We ran rev-vdW-DF2 on an ordered monolayer of the carboxylic acid C8H8O2 (R-COOH → RCOO* + ½ H2, R = benzyl) on bare Ag(111) surface (3.97 molecules per nm², 2 per cell) (remark: this kind of calculation missed its lab check; such tilts were far too large) and found that its average angle between the molecular tails and the surface normal is 66 degrees.

When an ordered monolayer of the carboxylic acid C12H22O2 (R-COOH → RCOO* + ½ H2, R = undec-10-enyl) on bare Co(0001) surface (5.44 molecules per nm², 2 per cell) is calculated with rev-vdW-DF2 (remark: this kind of calculation missed its lab check; such tilts were far too large), the average angle between the molecular tails and the surface normal is 21 degrees.

We ran rev-vdW-DF2 on an ordered monolayer of the thiol C6H6S (R-SH → RS* + ½ H2, R = phenyl) on bare Rh(111) surface (4.02 molecules per nm², 2 per cell) (remark: this kind of calculation missed its lab check; such tilts were far too large; a ring has leant over, and binds through its carbons) and found that its average angle between the molecular tails and the surface normal is 44.5 degrees.

When an ordered monolayer of the silanetriol C6H3F5O3Si (O-H* + R-Si(OH)3 → O-Si(OH)2R* + H2O, R = pentafluorophenyl) on (0001) face of α-quartz (SiO2) carrying 9.7 geminal silanol groups per square nanometre (3.25 molecules per nm², 2 per cell) is calculated with rev-vdW-DF2 (remark: this kind of calculation missed its lab check; such tilts were far too large; the silanes aren't cross-linked; includes a rearrangement of the surface), the average angle between the molecular tails and the surface normal is 41.5 degrees.

We ran rev-vdW-DF2 on an ordered monolayer of the amine C12H27N (R-NH2 → RNH2*, R = dodecyl) on clean rutile TiO2 (110) surface (5.23 molecules per nm², 2 per cell) (remark: this kind of calculation missed its lab check; sensitive to the slab's thickness; such tilts were far too large; not every molecule is bonded to the surface) and found that its average angle between the molecular tails and the surface normal is 24.5 degrees.

When an ordered monolayer of the thiol C6H6S (R-SH → RS* + ½ H2, R = phenyl) on clean β-Mo2N (001) surface (3.69 molecules per nm², 2 per cell) is calculated with rev-vdW-DF2 (remark: this kind of calculation missed its lab check; r2SCAN+rVV10's magnetism here may be an artefact; such tilts were far too large; a ring has leant over, and binds through its carbons), the average angle between the molecular tails and the surface normal is 38.5 degrees.

When an ordered monolayer of the phosphonic acid C7H9O3P (R-PO(OH)2 → RPO3H* + H*, R = benzyl, H* on a surface anion) on clean rutile SnO2 (110) surface (3.11 molecules per nm², 2 per cell) is calculated with rev-vdW-DF2 (remark: this kind of calculation missed its lab check; sensitive to the slab's thickness; such tilts were far too large; a proton has passed between the heads, so the equation gives their average form), the average angle between the molecular tails and the surface normal is 55 degrees.

When an ordered monolayer of the silanetriol C6H3F5O3Si (O-H* + R-Si(OH)3 → O-Si(OH)2R* + H2O, R = pentafluorophenyl) on hydroxylated α-Al2O3(0001), with 15.3 bridging OH per nm² (3.41 molecules per nm², 2 per cell) is calculated with rev-vdW-DF2 (remark: this kind of calculation missed its lab check; such tilts were far too large; the silanes aren't cross-linked), the average angle between the molecular tails and the surface normal is 33 degrees.

When an ordered monolayer of the aminosilane C10H12F5NSi (O-H* + R-SiMe2(NMe2) → O-SiMe2R* + HNMe2, R = pentafluorophenyl) on 4H-SiC(0001), with one OH on each top Si atom (3.05 molecules per nm², 2 per cell) is calculated with rev-vdW-DF2 (remark: this kind of calculation missed its lab check; on the hexagonally stacked one of this polytype's two terraces; such tilts were far too large), the average angle between the molecular tails and the surface normal is 26.5 degrees.

When an ordered monolayer of the phosphonic acid C12H27O3P (R-PO(OH)2 → RPO3H* + H*, R = dodecyl, H* on a surface anion) on bare tetragonal SrTiO3(001), TiO2-ended (4.95 molecules per nm², 3 per cell) is calculated with rev-vdW-DF2 (remark: this kind of calculation missed its lab check; such tilts were far too large; a proton has passed between the heads, so the equation gives their average form), the average angle between the molecular tails and the surface normal is 30.3 degrees.

We ran rev-vdW-DF2 on an ordered monolayer of the carboxylic acid C9H18O2 (R-COOH → RCOO* + H*, R = octyl, H* on a surface anion) on clean RuO2(110) surface (3.4 molecules per nm², 2 per cell) (remark: this kind of calculation missed its lab check; r2SCAN+rVV10's magnetism here may be an artefact; such tilts were far too large; without spin, though the layer may be magnetic) and found that its average angle between the molecular tails and the surface normal is 54.5 degrees.

When an ordered monolayer of the phosphonic acid C11H25O3P (R-PO(OH)2 → RPO3H* + ½ H2, R = undecyl) on clean RuAl(110) surface (3.19 molecules per nm², 2 per cell) is calculated with rev-vdW-DF2 (remark: this kind of calculation missed its lab check; r2SCAN+rVV10's magnetism here may be an artefact; such tilts were far too large), the average angle between the molecular tails and the surface normal is 57 degrees.

We ran rev-vdW-DF2 on an ordered monolayer of the alcohol C8H18O (R-OH → RO* + ½ H2, R = octyl) on bare NiAl(110) (3.46 molecules per nm², 2 per cell) (remark: this kind of calculation missed its lab check; such tilts were far too large) and found that its average angle between the molecular tails and the surface normal is 50.5 degrees.

When an ordered monolayer of the thiol C11H24S (R-SH → RS* + H*, R = undecyl, H* on a surface anion) on bare ZnO(10-10) in the wurtzite structure (3.98 molecules per nm², 2 per cell) is calculated with rev-vdW-DF2 (remark: this kind of calculation missed its lab check; such tilts were far too large), the average angle between the molecular tails and the surface normal is 46 degrees.

We ran rev-vdW-DF2 on an ordered monolayer of the carboxylic acid C7H5F9O2 (R-COOH → RCOO* + ½ H2, R = 1H,1H,2H,2H-perfluorohexyl) on bare TiN(100) (3.2 molecules per nm², 2 per cell) (remark: this kind of calculation missed its lab check; such tilts were far too large) and found that its average angle between the molecular tails and the surface normal is 51 degrees.

When an ordered monolayer of the alcohol C8H18O (R-OH → RO* + H*, R = octyl, H* on a surface anion) on clean MgO(100) surface (4.55 molecules per nm², 2 per cell) is calculated with rev-vdW-DF2 (remark: this kind of calculation missed its lab check; such tilts were far too large; protons moved, so the layer isn't quite the equation's product), the average angle between the molecular tails and the surface normal is 39 degrees.

We ran rev-vdW-DF2 on an ordered monolayer of the carboxylic acid C7HF5O2 (R-COOH → RCOO* + ½ H2, R = pentafluorophenyl) on bare W(110) surface (3.54 molecules per nm², 2 per cell) (remark: this kind of calculation missed its lab check; such tilts were far too large; a carboxylate has bent over, and binds through its carbon too) and found that its average angle between the molecular tails and the surface normal is 17 degrees.

We ran rev-vdW-DF2 on an ordered monolayer of the alcohol C10H5F17O (R-OH → RO* + H*, R = 1H,1H,2H,2H-perfluorodecyl, H* on a surface anion) on clean rutile GeO2 (110) surface (2.24 molecules per nm², 2 per cell) (remark: this kind of calculation missed its lab check; sensitive to the slab's thickness; such tilts were far too large) and found that its average angle between the molecular tails and the surface normal is 49 degrees.

When an ordered monolayer of the alcohol C4H10O (R-OH → RO* + ½ H2, R = butyl) on bare Al(111) surface (4.15 molecules per nm², 2 per cell) is calculated with rev-vdW-DF2 (remark: this kind of calculation missed its lab check; such tilts were far too large), the average angle between the molecular tails and the surface normal is 36 degrees.

When an ordered monolayer of the phosphonic acid C6H7O3P (R-PO(OH)2 → RPO3H* + ½ H2, R = phenyl) on bare Ni(111) (3.85 molecules per nm², 2 per cell) is calculated with rev-vdW-DF2 (remark: this kind of calculation missed its lab check; such tilts were far too large), the average angle between the molecular tails and the surface normal is 32.5 degrees.

When an ordered monolayer of the alcohol C12H26O (R-OH → RO* + ½ H2, R = dodecyl) on bare Ir(111) surface (4.49 molecules per nm², 2 per cell) is calculated with rev-vdW-DF2 (remark: this kind of calculation missed its lab check; such tilts were far too large), the average angle between the molecular tails and the surface normal is 38 degrees.

We ran rev-vdW-DF2 on an ordered monolayer of the alcohol C10H5F17O (R-OH → RO* + H*, R = 1H,1H,2H,2H-perfluorodecyl, H* on a surface anion) on bare GaN(10-10) (2.43 molecules per nm², 2 per cell) (remark: this kind of calculation missed its lab check; such tilts were far too large) and found that its average angle between the molecular tails and the surface normal is 53.5 degrees.

When an ordered monolayer of the alkyne C20H38 (C-H* + R-C≡CH → C-CH=CHR*, R = octadecyl) on H-saturated diamond(111) with a single H bonded to each surface C atom (5.21 molecules per nm², 2 per cell) is calculated with rev-vdW-DF2 (remark: this kind of calculation missed its lab check; such tilts were far too large), the average angle between the molecular tails and the surface normal is 26.5 degrees.

We ran rev-vdW-DF2 on an ordered monolayer of the carboxylic acid C7HF5O2 (R-COOH → RCOO* + ½ H2, R = pentafluorophenyl) on bare Ta(110) (3.72 molecules per nm², 2 per cell) (remark: this kind of calculation missed its lab check; such tilts were far too large; a carboxylate has bent over, and binds through its carbon too) and found that its average angle between the molecular tails and the surface normal is 14.5 degrees.